Simulation summary

glassy Zr2Al2O7, reaction Zr-O + HBr → Zr-Br + H-O of one molecule with one Zr-O bond, site: 2.17 Å Zr–O bond (typical), attacked Zr CN 8 (O), leaving O with 1 Al and 2 Zr neighbours at 97° and 112° to the bond, end point of the reaction; r2SCAN+rVV10 (remark: a learned potential made the glass; other bonds change too; the molecule splits at another bond first; the attacked bond doesn't fully break); distance from the attacked Zr to the leaving O 2.34 Å; distance from the attacked Zr to the molecule's Br 2.93 Å; distance from the molecule's Br to the transferred H 2.57 Å; distance from the leaving O to the transferred H 1.04 Å